harmonic transition-state theory on optB88-vdW//rev-vdW-DF2 predicts that the elementary step Mo(NH)(PF₃)₃* → MoN(PF₃)₃* + H* on β-Mo₂N(001) (Mo/N termination) (remark: the same calculation in rev-vdW-DF2 missed its lab check on barriers; the program warned about an electronic state) has a 300 °C reverse rate constant per site at unit coverages, log10(k/s⁻¹) of 5.6.
harmonic transition-state theory on optB88-vdW//rev-vdW-DF2 predicts that the reaction Al(hfac)Cl* → AlCl* + hfac* on Al-terminated θ-CuAl2(001) (hfac: hexafluoroacetylacetonate) (remark: the same calculation in rev-vdW-DF2 missed its lab check on barriers; the surface itself rearranges; DFT didn't follow the whole path) has a 300 °C reverse rate constant per site at unit coverages, log10(k/s⁻¹) of 7.9.